Calculated properties

| Crystal | Case | Functional | Remark | Result |
|---|---|---|---|---|
| bimolecular gas-phase exchange CuI + SiH2Cl2 → CuCl + SiH2ClI | - | ωB97M-V//ωB97X-D3(BJ) | not checked against measurements; the saddle lies below the separated products | activation enthalpy at 298 K (from separated reactants, singlet path) 23.8 kJ/mol |
| bixbyite indium(III) oxide | point defect Zn_In, charge 0, spin 1/2, on the In site with 6 O at a mean 2.19 Å, about C2 symmetry, nucleus: In with 6 O at 2.12 to 2.24 Å, 2.24 Å from the atom with the most spin, mean of 2 alike | HSE06 hybrid DFT | a lower, rearranged state exists | quadrupole coupling eQVzz/h of ¹¹⁵In 149 MHz; field-gradient asymmetry η 0.70; net spin on the atom (in its Voronoi cell) -0.004 electrons; net s spin on the atom (in its PAW sphere) -0.003 electrons; net p spin on the atom (in its PAW sphere) -0.003 electrons |
| phosphorus-doped 2H-MoS2 (P63/mmc) at a doping level of 7.7×10²⁰ atoms/cm³ (2.08% S-site substitution) | bulk layered compound, periodic impurities in the neutral charge state, lattice vectors from r2SCAN+rVV10 before doping, SOC off | TASK on r2SCAN+rVV10 geometries | not checked against measurements | shift of the valence band edge on doping (aligned at the host's cores) 0.108 eV; spectral weight kept by the valence band edge 93 %; share of the valence band edge on P 3.9 %; shift of the conduction band edge on doping (aligned at the host's cores) 0.019 eV; spectral weight kept by the conduction band edge 96 %; share of the conduction band edge on P 0.1 % |
| O at the Σ3 (112)[1-10] symmetric tilt grain boundary in bcc Mo | one solute atom per 0.73 nm² | r2SCAN meta-GGA | only its sign was checked against measurements | Rice-Wang change in the work of separation per solute atom (negative if embrittling) (solute left where the cleavage finds it) -2.49 eV; change in the work of separation per area (solute left where the cleavage finds it) -0.55 J/m² |